BLYP predicts that monoclinic SnGe2SiO8 (space group #6) (remark: doubtful: it includes the strain energy of another functional's geometry) has a ΔEf of -1.72 eV per atom.
HSE06 hybrid DFT predicts that the (11-20) facet of rhombohedral Al5As4Sb (space group #160) (t_film = 6.1 Å) (remark: doubtful: the step to a band edge, which was taken from another method's bands, may not hold here) has an electron affinity of 4.92 eV.